r2SCAN+rVV10 run on a free-standing (110) film of 6 cation layers cut from tetragonal (P42/nmc) HfO2, indexed on a 3.6 × 3.6 × 5.2 Å cell, with 1 × (O replaced by 2 F) on each face per 26 Å² cell (remark: not checked against measurements; it may have no barrier to the lower form; only metastable) finished: surface stress along the cell's 5.04 Å edge (positive if tensile) = 0.79 N/m, surface stress perpendicular to the cell's 5.04 Å edge (positive if tensile) = 2.57 N/m, magnitude of the shear surface stress along the cell's 5.04 Å edge = 0.19 N/m